DFT results

encounter complex for gas-phase conversion of TaH2(CH3O)3 and BH3 into TaH3(CH3O)2 and BH2OCH3 by ligand exchange, in the singlet electronic state by ωB97X-D3(BJ) => B–O distance (bond formed in the reaction) 2.95 Å, Mayer bond order of the B–O bond formed in the reaction 0.00
first intermediate in the aqueous cleavage of the B-O bond of B(OH)2-OSi(OH)3 (a cluster model of borosilicate glass) by OH⁻, 2 further explicit waters, etchant at 1 mol/L, associative path; at this point: adduct by B3LYP-D4/C-PCM => B–O(leaving group) distance 1.431 Å